First-principles data

r²SCAN run on KAuO2 (potassium aurate) in Cmcm, Li_i⁰, calculated in a cell of 48 atoms finished: net spin magnetisation per cell = 1 Bohr magnetons, largest local magnetic moment (spin contribution) = 0.110 Bohr magnetons
r²SCAN run on ordered InP0.25As0.5Sb0.25 in P-42m, As_Sb⁰, 32-atom supercell, elemental reference states finished: defect formation enthalpy ΔHf = -0.49 eV